DFT results

r2SCAN+rVV10 predicts that the reaction Cl* + AsH3 → AsH2* + HCl on Si0.5Ge0.5(100)-(2×1), with one Cl on each dimer atom (1.22 nm² cell) (remark: one random arrangement of the alloy) has a length of the new As-Si bond in the product of 2.37 angstrom.

r2SCAN+rVV10 predicts that the reaction AsH3(g) → AsH2* + H* (dissociative adsorption) at two bonded surface atoms (bare Si and bare Si) on Si(110) surface with its remaining dangling bonds terminated by H (surface supercell of 1.25 nm²) has an As-Si bond length of the newly formed bond in the product of 2.39 angstrom and a H-Si bond length of the newly formed bond in the product of 1.50 angstrom.